r²SCAN run on Ir [Fm-3m], N-O pair (interstitial N and O off-centre on a vacant Ir site), 108-site supercell finished: N–O distance in the lowest-energy configuration found = 2.36 Å
ωB97X-D3(BJ) run on the reactant complex of the gas-phase oxygen transfer Ru(tmm)(CO)2 + N2O → RuO(tmm)(CO)2 + N2, singlet; tmm: trimethylenemethane finished: distance between the N and O atoms whose bond is broken in the reaction = 1.18 Å, MBO of the N–O bond that breaks in the reaction = 1.85, r_Ru–O (bond formed during the reaction) = 4.40 Å, Ru-O MBO (bond formed on reaction) = 0.00
ωB97X-D3(BJ) run on gaseous NO2⁺, singlet, cation of: nitrogen dioxide finished: N–O distance (center to ligand) = 1.112 Å, θ_O-N-O = 180 deg
ωB97X-D3(BJ) run on transition state of the gas-phase oxygen transfer Ru(C2H5)Cp(CO) + N2O → RuO(C2H5)Cp(CO) + N2, along the singlet reaction coordinate finished: breaking N–O bond length = 1.49 Å, order of the breaking nitrogen-oxygen bond from Mayer analysis = 0.75, Ru-O distance (forming bond) = 1.95 Å, Mayer bond order of the incipient Ru···O bond = 0.71
ωB97X-D3(BJ) run on reactant complex of the gas-phase oxygen transfer Co(CO)3 + N2O → CoO(CO)3 + N2, S = 1/2 (remark: spin-contaminated) finished: distance between the N and O atoms whose bond is broken in the reaction = 1.18 Å, MBO of the N–O bond that breaks in the reaction = 1.87, r_Co–O (bond formed during the reaction) = 4.28 Å, Co-O MBO (bond formed on reaction) = 0.00
ωB97X-D3(BJ) run on gaseous HNO, name: nitroxyl finished: distance between the nitrogen and oxygen atoms = 1.194 Å, distance between the nitrogen and hydrogen atoms = 1.059 Å, ∠H–N–O = 109 deg
ωB97X-D3(BJ) run on transition state of the gas-phase oxygen transfer Ru(dmbd)(CO)2 + N2O → RuO(dmbd)(CO)2 + N2, singlet path; dmbd: 2,3-dimethylbutadiene (remark: spin-contaminated) finished: breaking N–O bond length = 1.30 Å, order of the breaking nitrogen-oxygen bond from Mayer analysis = 1.12, Ru-O distance (forming bond) = 2.09 Å, Mayer bond order of the incipient Ru···O bond = 0.49
ωB97X-D3(BJ) run on transition state of the gas-phase oxygen transfer PtCl2(CO) + N2O → PtOCl2(CO) + N2, along the singlet reaction coordinate finished: breaking N–O bond length = 1.71 Å, order of the breaking nitrogen-oxygen bond from Mayer analysis = 0.45, Pt-O distance (forming bond) = 1.91 Å, Mayer bond order of the incipient Pt···O bond = 0.87
ωB97X-D3(BJ) run on oxygen atom transfer between Co(CO)2(NO) and N2O to give CoO(CO)2(NO) and N2 in the gas phase finished: N–O interatomic distance for the bond undergoing reaction in the second reactant = 1.18 Å, N-O Mayer BO (reacting bond, reactant 2) = 1.74, Hirshfeld partial charge on N at the reaction site of the second reactant = 0.22 e
r²SCAN run on copper dialuminide [I4/mcm], N-O interstitial pair, theta-phase crystal structure, 96 atomic sites per supercell finished: N–O distance in the lowest-energy configuration found = 2.65 Å
ωB97X-D3(BJ) run on transition state of the gas-phase oxygen transfer CuCl + N2O → CuOCl + N2, along the singlet reaction coordinate (remark: spin-contaminated) finished: breaking N–O bond length = 1.64 Å, order of the breaking nitrogen-oxygen bond from Mayer analysis = 0.45, Cu-O distance (forming bond) = 1.81 Å, Mayer bond order of the incipient Cu···O bond = 0.88
ωB97X-D3(BJ) run on transition state of the gas-phase oxygen transfer Rh(acac)(CO) + N2O → RhO(acac)(CO) + N2, singlet path; acac: acetylacetonate (remark: spin-contaminated) finished: breaking N–O bond length = 1.36 Å, order of the breaking nitrogen-oxygen bond from Mayer analysis = 0.97, Rh-O distance (forming bond) = 1.95 Å, Mayer bond order of the incipient Rh···O bond = 0.73